formula & space group & expt. & functional & remark & formation energy [eV per atom] \\
\hline
Ca$_2$CuNi$_2$ & Immm, orthorhombic & - & r2SCAN+rVV10 & - & -0.09 \\
NbSi2 & Cmcm & NbSi2 (hexagonal, P6222): formation enthalpy -138.1 kJ/mol (298 K) & MS0 & - & -0.21 \\
Hf3ZrH8 & I4/mmm & - & LDA & - & -0.73 \\
CsKBr2 & Fm-3m & - & PET-OMat-S+D3(BJ) (machine-learned potential) & - & -1.97 \\
RbAgGaF5 & Pmmm & - & PET-MAD-S 1.6 (machine-learned potential) & - & -2.53 \\
HgZn$_3$S$_3$Te & P3m1, trigonal & - & PET-MAD-S 1.6 (machine-learned potential) & - & -0.65 \\
PbSiGe6 & I-4 & - & r2SCAN & - & 0.10 \\
Ca4BiS2I & I4/mmm & - & LDA & - & -1.73 \\
SiS$_2$F$_5$ & C2/m, monoclinic & - & MS-B86bl & doubtful: it includes the strain energy of another functional's geometry & -1.80 \\
Li$_2$BaAsP & I4mm, tetragonal & - & PBEsol & - & -0.86 \\
CsIrS2 & R-3m & - & PBEsol & - & -0.75 \\
HfV2WO10 & P4 & - & mBEEF & doubtful: it includes the strain energy of another functional's geometry & -2.69 \\
Ga$_4$S$_4$TeSe & Imm2, orthorhombic & - & PBEsol & - & -0.60 \\
Ga2Sb4N3As3 & Pmm2 & - & PET-OMAD-S (machine-learned potential) & - & 0.37 \\
SrLaAg$_2$P$_2$ & P$\bar{3}$m1, trigonal & - & r2SCAN & - & -0.91 \\
Ba$_2$MnZn$_2$As$_2$O$_2$ & I4/mmm, tetragonal & - & PBEsol & - & -1.31 \\
Y$_3$InS & Pm$\bar{3}$m, cubic & - & LAK & - & -1.03 \\
Sc$_2$TiN$_2$ & Immm, orthorhombic & - & PET-OMat-S (machine-learned potential) & - & -1.51 \\
Ti5Re3 & P4/mmm & - & r2SCAN & - & -0.35 \\
Ca$_6$SSe$_5$ & C2/m, monoclinic & - & PET-OMat-S+D3(BJ) (machine-learned potential) & - & -2.13 \\
LiGeAs & R-3m & - & HSE06 & doubtful: it includes the strain energy of another functional's geometry & -0.28 \\
In$_3$BAsSb$_3$ & R3m, rhombohedral & - & r2SCAN & - & 0.06 \\
In$_4$AlSb$_4$As & Imm2, orthorhombic & - & HSE06 & - & -0.25 \\
NaRhTe2 & R-3m & - & WC & doubtful: it includes the strain energy of another functional's geometry & -0.56 \\